Computed values

Within r2SCAN+U, triclinic perovskite BiNiO$_3$ (remark: without LO-TO splitting) is found to have a highest-frequency Γ mode without LO–TO splitting of 559 cm-1.
Within r2SCAN+U, cubic Cu$_3$Fe$_4$NdO$_{12}$ (space group Im$\bar{3}$) is found to have a compression modulus of 208 GPa.
orthorhombic AlNaP$_2$S$_6$ (space group Fdd2) was studied in r2SCAN, where its optical dielectric constant calculated with r2SCAN equals 4.25.
Within an optimally tuned hybrid (PBE-based), triclinic AsS$_2$Te (space group P1) is found to have an optimally tuned short-range exact-exchange fraction of 30.4 % and a spread of the Wannier function used for tuning of 2.90 Å².